DFT results

| Formula | Space group | System | Method | Result |
|---|---|---|---|---|
| orthorhombic TlIn4I5 | Immm | - | HSE03 | calculated bandgap 1.81 eV |
| monoclinic Ir3Se2Te4(1 1 0) surface | C2/m | d_slab = 7.7 Å | r2SCAN | nearest-neighbor distance averaged over all atoms 2.484 Å; slab thickness d between the centres of the outermost atoms 7.332 Å; shortest interatomic contact 2.332 Å |